According to PBEsol, palladium platinum telluride (Pd₂Pt₃Te) (space group C2/m) has a volume per atom of 16.0 A^3/atom.
At the PBEsol level, a neutral Y-on-Mg antisite defect (YMg) in magnesium yttrium nitride (MgY₂N) (space group P6₃/mmc) (32-atom cell) shows a near-Fermi-level density of states (DOS, window half-width ≈ 0.4 eV) of 0.875 states/eV per atom.
At the WC level, a (11-20)-cut slab of potassium iridium sulfide (KIrS₂) (about 11 Å thick (on the ordered crystal's own axes)) shows a VBM depth below vacuum of 3.32 eV.
According to r2SCAN+rVV10, barium osmium fluoride (BaOsF₆) (space group R-3m) has a largest local magnetic moment (spin contribution) of 1.202 μ_B.